HfO2 in Pca21, orthorhombic, vacancy-Si pair (VO–SiHf), charge +2, at a 3-fold site of O, C1 symmetry, local vibrational mode: the highest of 2, mainly a stretch of O-Si by HSE06 at r2SCAN's lattice (remark: its lab check passed, but had no case like this; the structure may be metastable in r2SCAN) → harmonic wavenumber 844 cm-1
α-cristobalite SiO2(101) surface with 4.9 single silanol groups per nm², band of the B-O stretch of O bonded to B and Hf (mixed with the B-O stretch of OH bonded to B and Hf; B-O stretch of O bonded to B and Si; one mode per cell) at the reacting site after the step B-O-H* + HfCl4 → B-O-HfCl3* + HCl (earlier: BCl3 binds at O-H and loses Cl as HCl, then H2O replaces the grafted group's Cl with OH, releasing HCl (twice)), 1.6 nm² cell by DFT (PBEsol) (remark: such values missed their lab check in r2SCAN+rVV10; the product may have lower forms) → harmonic wavenumber 1237 cm-1
pristine β-Si3N4(0001), band of the N-C stretch of CH2 bonded to C and N (the 4th highest in wavenumber of 4 such; one mode per cell) at the reacting site after the step Hf(NEtMe)4 → Hf(NEtMe)3* + NEtMe*, 1.5 nm² cell by rev-vdW-DF2 (remark: such values missed their lab check in r2SCAN+rVV10; the product may have lower forms) → harmonic wavenumber 802 cm-1
Ru(0001) with a (2×2) O adlayer at quarter-monolayer coverage in hcp hollows, band of the antisymmetric C-H stretch of CH3 bonded to C (mixed with the antisymmetric C-H stretch of CH2 bonded to C and Zn; the lower in wavenumber of 2 such; 3 modes per cell) at the reacting site after the step ZnEt2 → ZnEt* + Et*, 1.0 nm² cell by rev-vdW-DF2 (remark: such values missed their lab check in r2SCAN+rVV10; the product may have lower forms) → harmonic wavenumber (intensity-weighted mean) 2968 cm-1
Si2N2O in Cmc21, orthorhombic, C-Al pair (CN–AlSi), charge 0, C1 symmetry, local vibrational mode: the only one, in a phonon gap by RPBE at r2SCAN's lattice (remark: its lab check passed, but had no case like this) → harmonic wavenumber 845 cm-1
Ge(111):H with one H on every atop site, band of the rock of CH3 bonded to Si (mixed with the antisymmetric Si-C stretch of CH3 bonded to Si; the 2nd highest in wavenumber of 3 such; 2 modes per cell) at the reacting site after the step Ge-H* + SiMe3(NMe2) → Ge-SiMe3* + HNMe2, 1.2 nm² cell by DFT (PBEsol) (remark: the product may have lower forms) → harmonic wavenumber (intensity-weighted mean) 726 cm-1
zinc-blende CdTe, H-H pair (H_{i}–H_{i}), charge 0, D2d symmetry, local vibrational mode: the highest of 5, mainly a stretch of H-H by r2SCAN meta-GGA → harmonic wavenumber 4247 cm-1, harmonic wavenumber (64-site cell, one k-point) 4266 cm-1, harmonic wavenumber (D in place of H at both of the defect's H) 3004 cm-1
wurtzite GaN, S-Be pair (SN–BeGa), charge 0, Cs symmetry, local vibrational mode: the 2nd highest of 5, in a phonon gap by r2SCAN meta-GGA (remark: its lab check passed, but had no case like this) → harmonic wavenumber 461 cm-1, harmonic wavenumber (¹⁵N in place of ¹⁴N at an N 1.76 Å from the defect's Be) 457 cm-1
amorphous InGaZnO4 slab bearing 6.9 OH per square nanometer of surface, gain peak (mostly the umbrella of CH3 bonded to Al) in the infrared difference spectrum (after less before, reacting groups only, field normal to the surface, 20 cm-1 line width) of the step O-H* + AlMe3 → O-AlMe2* + CH4, 1.2 nm² cell by r2SCAN+rVV10 (remark: such values missed their lab check in r2SCAN+rVV10; one small patch, and a learned potential made the glass; the product may have lower forms) → harmonic wavenumber 1202 cm-1
Si0.5Ge0.5(100), with OH on each dimer's Si and H on its Ge, on alternate sides of the row, band of the rock of CH3 bonded to N (the 3rd highest in wavenumber of 3 such; 6 modes per cell) at the reacting site after the step O-H* + Hf(NMe2)4 → O-Hf(NMe2)3* + HNMe2, 1.2 nm² cell by r2SCAN+rVV10 (remark: one random arrangement of the alloy; the product may have lower forms) → harmonic wavenumber (intensity-weighted mean) 1084 cm-1, harmonic wavenumber with D in place of H 833 cm-1
bare Mo(110), band of the torsion of CH3 bonded to three Mo (mixed with the rock of CH3 bonded to three Mo; one mode per cell) at the reacting site before the step Me* + H* → CH4 (earlier: CH4 dissociates at a bond to H), 1.1 nm² cell by r2SCAN+rVV10 (remark: such values missed their lab check in r2SCAN+rVV10) → harmonic wavenumber 471 cm-1, harmonic wavenumber with D in place of H 336 cm-1
fully passivated Si(100)-2×1 with one OH on each dimer atom along one side of the row and one H on each along the other, band of the Hf-O stretch of O bonded to Hf and Si (mixed with the motion of the slab's own bonds; Si-O stretch of O bonded to Hf and Si; one mode per cell) at the reacting site after the step O-H* + Hf(NEtMe)4 → O-Hf(NEtMe)3* + HNEtMe, 1.2 nm² cell by DFT (PBEsol) (remark: the product may have lower forms) → harmonic wavenumber 457 cm-1